RuZnGe4 (I4/mcm) by r²SCAN → real part of the dielectric constant at a wavelength of 633 nm 10, imaginary part of the dielectric constant at a wavelength of 633 nm 31
Y4SbPS2 (P2/m) by r²SCAN → ρλ figure of merit along the worst transport axis 24.6 ×10⁻¹⁶ Ω m²
HfZr2Se6 (P-3m1) by r2SCAN+rVV10 shifted to the HSE06 gap → calculated absorption onset relative to the band gap 0.86 eV, lowest photon energy with direct absorption coefficient α_dir ≥ 10 μm⁻¹ 2.03 eV, α_dir(589 nm) 13 per μm, ideal solar cell efficiency η (thickness L = 0.5 μm, direct absorption) 11.4 %
VSnSb (Fddd), 119Sn Mössbauer resonance by r²SCAN → δ(Sn) relative to CaSnO3 or SnO2 2.15 mm/s, ΔEQ(Sn) 1.24 mm/s, Sn-site Vzz -14.5 ×10²¹ V/m², (Vxx − Vyy)/Vzz at the Sn site 0.43
MgNi2Fe3Sb(PO4)6 (P1) by r2SCAN+U shifted to the HSE06 gap → real part of the refractive index at 589 nm with the electric field 44° off the b axis 1.76, refractive index at 57° from [001] at a wavelength of 589 nm 1.77, n (λ = 589 nm, E at 25° to a) 1.77
MgTiB4 (P6/mmm) by r²SCAN → real part of the dielectric constant at a wavelength of 633 nm 1.8, imaginary part of the dielectric constant at a wavelength of 633 nm 12
Zr2TiNi3PdAs4 (Pm) by r²SCAN → number of electrons in occupied 4d states per Pd atom 9.2, occupied Pd 4d band center relative to the Fermi level -3.82 eV, number of electrons in occupied 4s states per As atom 1.6, occupied As 4s band center relative to the Fermi level -12.24 eV, number of electrons in occupied 4p states per As atom 3.8, occupied As 4p band center relative to the Fermi level -4.38 eV
MgCuAl3 (P2_1/m) by r²SCAN → width of the hyperbolic region 0.00 eV, mean ε2 over 800–2500 nm (interband only, no Drude term) 92
Ag5Ga2Al4 (C2/m) by r²SCAN → Im ε_inter at ħω = 0.5 eV 111, Im ε_inter at ħω = 0.75 eV 78, Im ε_inter at ħω = 1 eV 63, Im ε_inter at ħω = 1.25 eV 53, Im ε_inter at ħω = 1.5 eV 45, Im ε_inter at ħω = 2 eV 25
HfPN3 (C2/c) by r²SCAN → V/N 11 Å³ per atom
Ru2AlSi (P4/mmm) by r²SCAN → Ru-site Vzz -2.10 ×10²¹ V/m², (Vxx − Vyy)/Vzz at the Ru site 0.17, modulus of the ruthenium nuclear quadrupole coupling e²Qq/h 23.4 MHz, max. NQR freq. (Ru) 6.97 MHz, Al-site Vzz -0.93 ×10²¹ V/m², (Vxx − Vyy)/Vzz at the Al site 0.00
Mg5Pd4Cu (P4/mmm) by r²SCAN → V/N 16 Å³ per atom
Y3PdPt2In2Sn (Amm2) by r²SCAN (remark: metallic, and in good metals electrons carry most of the heat) → bulk/shear modulus ratio 2.36, longitudinal sound velocity 4.22 km s⁻¹, shear sound velocity 2.20 km s⁻¹, mean sound speed 2.46 km s⁻¹, characteristic Debye temperature Θ 263 K, glass limit of κ_lat 0.62 W/(m·K)
LiScTl2 (P4/mmm) by r²SCAN → modulus of the scandium nuclear quadrupole coupling e²Qq/h 8.80 MHz, max. NQR freq. (Sc) 1.89 MHz, Tl-site Vzz 24.7 ×10²¹ V/m², (Vxx − Vyy)/Vzz at the Tl site 0.41
BaRuTeO6 (P312) by r²SCAN → V/N 15 Å³ per atom
PbCd2O4 (Pbam) by r²SCAN → average Pb Bader charge 2.09 e, average Cd Bader charge 1.30 e, average O Bader charge -1.17 e